At the PW91 level, VSi5C6 in P-4m2, tetragonal (at 10 GPa) shows a DOS within ~0.4 eV of EF of 0.187 states/eV per atom. According to PBE, Pb3HfNb2O9 in Cmmm, orthorhombic (+3% uniaxial strain along [010], other dimensions held) has a DOS within ~0.4 eV of EF of 0.328 states/eV per atom, an E(ε) − E(0) of 8.773 meV/atom and an axial stress under uniaxial loading (tensile positive) of 6.821 GPa. At the r2SCAN level, Pd3Co3GeSi2 in P-6, hexagonal (spins ferromagnetic) shows a DOS within ~0.4 eV of EF of 0.459 states/eV per atom, a spin polarization around the Fermi energy of -52.54 % and a largest atomic spin magnetic moment of 1.271 μB. At the r2SCAN level, Cr3TaNb2C6 in P-6 shows a DOS within ~0.4 eV of EF of 0.393 states/eV per atom. At the RPBE level, IrCo2Cu2Al10 in P4mm, tetragonal shows a DOS within ~0.4 eV of EF of 0.463 states/eV per atom. According to PBEsol, Ti2TaCo6Al3 in Pmm2, orthorhombic has a DOS within ~0.4 eV of EF of 0.742 states/eV per atom, a spin polarization around the Fermi energy of -0.57 % and a largest atomic spin magnetic moment of 0.263 μB. According to revPBE+D3(BJ), CdCu5O6 in Cm, monoclinic has a DOS within ~0.4 eV of EF of 0.893 states/eV per atom. According to PBE, Co6ZrSiGe5 in P-6m2, hexagonal (+1.5% uniaxial strain along [1-100]) has a DOS within ~0.4 eV of EF of 0.711 states/eV per atom.